monoclinic C$_8$H$_{18}$N$_2$S$_4$ (space group C2/m) was studied in mBEEF, where its computed smallest direct gap equals 2.484 eV. Within DFT-PBEsol, rhombohedral IGZO (InGaZnO$_4$) (space group R3m) is found to have a computed smallest direct gap of 1.172 eV. Experiment gives InGaZnO4 (R-3m) a band gap of 3.5 eV (single crystal).